First-principles data

crystal & case & functional & density of states within about 0.4 eV of the Fermi level [states/eV per atom] \\
\hline
filled skutterudite LaFe4P12 & neutral Fe vacancy (V_Fe), periodic cell with 34 atoms & revPBE & 0.224 \\